{"compound": "diamond cubic Si", "space_group": "Fd-3m", "system": "interstitial Na, charge +1, no free-carrier scattering, 1e20 defects/cm³", "method": "r2SCAN + T-matrix and Boltzmann transport", "remark": "this method missed its lab check on dopants that give free carriers", "κph at 300 K for a 20 nm phonon-boundary scattering length [W/(m·K)]": 13.6, "κph at 300 K for a 100 nm phonon-boundary scattering length [W/(m·K)]": 28.6, "κph at 300 K for a 1000 nm phonon-boundary scattering length [W/(m·K)]": 55.6}
{"compound": "amorphous Si36N22C28H54 (SiCN:H, [H] = 39 at.%)", "system": "one Ar atom", "method": "transition-state theory on rev-vdW-DF2 on r2SCAN+rVV10 geometries", "remark": "not checked against measurements; the glass is a bond-switching model; uncertain by an order of magnitude or more; a real film may be far more permeable; in some cells the top is approximate, as no saddle converged", "log10 permeability in mol/(m s Pa) at 25 °C (dilute-gas limit, median of 5 cells)": -26.3, "log10 permeability in mol/(m s Pa) at 200 °C (dilute-gas limit, median of 5 cells)": -21.8, "log10 permeability in mol/(m s Pa) at 400 °C (dilute-gas limit, median of 5 cells)": -19.5}
{"compound": "the reaction H2* → 2 H* on Mo(110) precovered with 10.7 F per nm²", "system": "1.12 nm² cell", "method": "r2SCAN+rVV10//rev-vdW-DF2", "remark": "the same calculation in rev-vdW-DF2 missed its lab check on clean surfaces' barriers; the layer has a lower arrangement that the search missed", "reverse Ea relative to isolated adsorbed products [eV]": 1.05, "transition-state level on the energy profile, with the gas-phase reactant as zero [eV]": -0.17, "transition-state energy relative to that on the clean surface, both referenced to the gas phase [eV]": 0.28}
{"compound": "AlN(10-10), with one F on each top Al and one H on each top N", "system": "band of the N-H stretch of weakly hydrogen-bonded NH bonded to three Al (6 modes per cell), 0.9 nm² cell", "method": "PBEsol", "intensity-weighted mean harmonic frequency [cm⁻¹]": 3264}
{"compound": "R-type (parallel) bilayer GaS with the stacking sequence AbbA BccB", "system": "sites lettered from the bottom, anions in capitals, in an applied vertical field D/ε0, positive upward, atoms held fixed", "method": "HSE06 on r2SCAN+rVV10 geometries", "remark": "not checked against measurements", "calculated band gap Eg under a -2 V/nm external electric field [eV]": 2.709, "calculated band gap Eg under a 0 V/nm external electric field [eV]": 2.857, "calculated band gap Eg under a 2 V/nm external electric field [eV]": 2.709}
{"compound": "bare, unpassivated (0001) surface of the α polymorph of Al2O3", "system": "surface O atom (bonded to 3 Al, and to Si of the adsorbate; 0.1 Å below the adsorbate-free surface's top heavy atom; one of 2 alike) beside reacted trisilylamine (split into H8NSi3 (on Al and O) and H (on Al)), coverage 0.73 per nm²", "method": "r2SCAN+rVV10", "remark": "other products may be lower", "minimum O–Al bond length [Å]": 1.79, "longest O–Al bond [Å]": 2.01, "O–Si bond length to the adsorbate [Å]": 1.86}
{"compound": "rock salt Ga0.75Sc0.25N with Al on 8.33% of the cation sites", "system": "stress-free, one quasi-random Ga32Sc12Al4N48 cell", "method": "r2SCAN", "unit-cell dimension a [Å]": 4.285}
{"compound": "the gas-phase reaction InMe2(OH) → InMe2 + OH", "method": "a collision-limit estimate on PBE0-D3(BJ)", "remark": "not checked against measurements", "upper limit of log10 k∞ (k∞ in s⁻¹) at 200 °C": -23.6, "upper limit of log10 k∞ (k∞ in s⁻¹) at 300 °C": -16.4, "upper limit of log10 k∞ (k∞ in s⁻¹) at 400 °C": -11.3}
{"compound": "Ru(0001) (clean surface)", "system": "reaction Ru(dmpd)2 → C14H21Ru* + H* (by C-H scission; Ru(dmpd)2 = bis(2,4-dimethylpentadienyl)ruthenium) at a full inhibitor layer of bis(dimethylamino)dimethylsilane (bound by SiMe2(NMe2)2 → SiC6H17N2* + ½ H2; 1.9 per nm²), less one molecule per cell,, 1.57 nm² cell, gas at 10 Pa", "method": "transition-state theory on rev-vdW-DF2//r2SCAN+rVV10", "remark": "not checked against measurements; a higher saddle may lie on the way; a spectator ligand has slipped on or left its metal; an unconfirmed saddle; assumes that the H is carried off; the inhibitors move aside, over an unknown barrier; with estimated vibrations", "log10 of the net turnover frequency in s⁻¹ at 150 °C, neglecting competing reactions": 4.2, "log10 of the net turnover frequency in s⁻¹ at 250 °C, neglecting competing reactions": 4.1, "log10 of the net turnover frequency in s⁻¹ at 350 °C, neglecting competing reactions": 3.7}
{"compound": "amorphous InGaZnO4 (cooled at 3 K/ps)", "system": "In atom (bonded to 5 O; to 6 O without the defect; 3.77 Å from the defect) at an O vacancy holding two H (charge +2; as one H on metal and a hydroxyl; the missing O was bonded to 2 In, 1 Ga and 1 Zn; nearest metals Ga at 1.9 Å, Zn at 2.1 Å, In at 2.3 Å, In at 2.5 Å and Zn at 3.3 Å)", "method": "r2SCAN", "remark": "such values missed their lab check, which had only other elements; a learned potential made the glass", "QCC C_Q for In-115 [MHz]": 308, "EFG asymmetry parameter η": 0.03}
{"compound": "an extra O atom in amorphous Ti37Al27C36", "system": "in one cell, at the most stable site, with nearby atoms Al 1.78, Al 1.79, Ti 1.99 Å away, without zero-point energy", "method": "r2SCAN", "remark": "not checked against measurements; a learned potential made the glass", "solution energy per atom at the energetically most favourable site, relative to spin-triplet O2(g) [eV]": -4.52}
{"compound": "gas-phase oxidative addition Ru(C2H5)Cp(CO) + SiH4 → RuH(C2H5)(SiH3)Cp(CO)", "method": "ωB97X-D3(BJ)", "remark": "the bond is only partly broken in the product", "molar reaction entropy ΔrS at T = 298 K and p = 1 bar [J/(mol K)]": -147.3, "ZPE correction to ΔH_rxn [kJ mol⁻¹]": 14.7}
{"compound": "transition state of the gas-phase reaction MoH2Cp2 + HOSiH2OSiH2OH → MoH(OSiH2OSiH2OH)Cp2 + H2", "system": "singlet path; second reactant: a molecular model of a pair of neighbouring silanols; surface modeled: silica", "method": "ωB97X-D3(BJ)", "magnitude of the imaginary vibrational frequency [cm⁻¹]": 571, "length of the additional Mo-H bond between the two reactants [Å]": 2.41, "Mo-H Mayer bond order (extra bond between the reactants)": 0.17, "Hirshfeld charge of the first reactant fragment [e]": 0.63}
{"compound": "Cu(100) with Cr on 1/4 of the lattice sites of the first layer", "method": "PBEsol", "remark": "the added element's arrangement is assumed", "mean d-band energy of surface-layer Cr relative to the Fermi energy [eV]": 0.44, "mean d-band energy of surface-layer Cu relative to the Fermi energy [eV]": -2.53}
{"compound": "oxygen vacancy near the a-Al2O3/a-InGa3Zn2O8 interface", "system": "0.3 Å into the amorphous InGa3Zn2O8 from interface 1, at a site bonded to 1 Al + 1 Ga + 1 Zn", "method": "HSE06", "remark": "one site in one model; a metastable level; the glass itself may hold the carrier; not converged with the cell's size; this method missed its lab check", "Et − Ev (+1/0), a-InGa3Zn2O8 [eV]": 2.14, "thermodynamic transition level (+1/0), energy below the conduction band minimum of amorphous InGa3Zn2O8 [eV]": 0.73, "Et − Ev (+1/0), a-Al2O3 [eV]": 1.88, "thermodynamic transition level (+1/0), energy below the conduction band minimum of amorphous Al2O3 [eV]": 3.56}
{"compound": "a-InGaZnO (In:Ga:Zn = 1:2:1)", "system": "O atom (bonded to 1 In and 2 Ga; 3.68 Å from the defect) at interstitial H (charge +1; as a hydroxyl; nearest metals Ga at 2.3 Å, Zn at 2.4 Å, Ga at 2.5 Å, Zn at 2.7 Å and Ga at 2.9 Å)", "method": "r2SCAN", "remark": "such values missed their lab check; a learned potential made the glass", "¹⁷O quadrupolar coupling constant C_Q [MHz]": 5.67, "EFG asymmetry parameter η": 0.33}